DFT results

When lithium magnesium nitride [R-3m] (gap: HSE06, wavelength: 589, thickness: 500) is calculated with r²SCAN with independent particles and HSE06's gap, where absorption reaches 1 per μm, the photon energy at which absorption reaches 1 per μm is 2.95 eV.
When scandium oxybromide [Pmmn] is calculated with r²SCAN with independent particles and HSE06's gap, where absorption reaches 1 per μm (remark: by direct transitions alone, 0.33 eV above the indirect gap), the photon energy at which absorption reaches 1 per μm is 5.12 eV.
When indium oxyfluoride [Fddd] is calculated with r²SCAN+rVV10 with independent particles and HSE06's gap, where absorption reaches 1 per μm, the photon energy at which absorption reaches 1 per μm is 3.51 eV.
We ran r²SCAN with independent particles and HSE06's gap, where absorption reaches 1 per μm on Na3Br3(ClO2)2 [C2/m] (gap: HSE06, wavelength: 589, thickness: 500) and found that its photon energy at which absorption reaches 1 per μm is 3.20 eV.
When HgGaBSe4 [Pc] (gap: G0W0, wavelength: 589, thickness: 500) is calculated with r²SCAN+rVV10 with independent particles and G0W0's gap, where absorption reaches 1 per μm, the photon energy at which absorption reaches 1 per μm is 2.44 eV.
We ran r²SCAN+rVV10 with independent particles and r²SCAN+rVV10's gap, where absorption reaches 1 per μm on NaNbSe2 [P63/mmc] (remark: by direct transitions alone, 0.61 eV above the indirect gap) and found that its photon energy at which absorption reaches 1 per μm is 1.31 eV.
When gallium monoxide [Pnnm] is calculated with r²SCAN+rVV10 with independent particles and HSE06's gap, where absorption reaches 1 per μm (remark: by direct transitions alone, 0.06 eV above the indirect gap), the photon energy at which absorption reaches 1 per μm is 2.95 eV.
When Nb2Ni3S8 [Pbam] is calculated with an independent-particle absorption spectrum (r²SCAN, shifted to HSE06's gap) (remark: by direct transitions alone, 0.24 eV above the indirect gap), the photon energy at which absorption reaches 1 per μm is 1.07 eV.
We ran r²SCAN with independent particles and HSE06's gap, where absorption reaches 1 per μm on potassium dimolybdate [P-1] and found that its photon energy at which absorption reaches 1 per μm is 4.88 eV.
When Na3As [P63/mmc] is calculated with r²SCAN with independent particles and r²SCAN's gap, where absorption reaches 1 per μm, the photon energy at which absorption reaches 1 per μm is 0.77 eV.
When BaHgS2 [R-3m] is calculated with r²SCAN+rVV10 with independent particles and HSE06's gap, where absorption reaches 1 per μm (remark: by direct transitions alone, 0.65 eV above the indirect gap), the photon energy at which absorption reaches 1 per μm is 3.99 eV.
We ran r²SCAN+rVV10 with independent particles and HSE06's gap, where absorption reaches 1 per μm on CsAuS [Cmcm] (remark: by direct transitions alone, 0.30 eV above the indirect gap) and found that its photon energy at which absorption reaches 1 per μm is 3.02 eV.
We ran r²SCAN+rVV10 with independent particles and HSE06's gap, where absorption reaches 1 per μm on Hg3SnF6 [P-1] (remark: by direct transitions alone, 0.42 eV above the indirect gap) and found that its photon energy at which absorption reaches 1 per μm is 2.84 eV.
We ran r²SCAN+rVV10 with independent particles and HSE06's gap, where absorption reaches 1 per μm on CsZnAs [Cmce] and found that its photon energy at which absorption reaches 1 per μm is 1.59 eV.
When Sr3Ca2SnS6 [P1] (gap: HSE06, wavelength: 589, thickness: 500) is calculated with r²SCAN with independent particles and HSE06's gap, where absorption reaches 1 per μm (remark: by direct transitions alone, 0.27 eV above the indirect gap), the photon energy at which absorption reaches 1 per μm is 2.75 eV.
We ran r²SCAN with independent particles and HSE06's gap, where absorption reaches 1 per μm on CdTc2O6S2 [P-3m1] (remark: by direct transitions alone, 0.12 eV above the indirect gap) and found that its photon energy at which absorption reaches 1 per μm is 2.74 eV.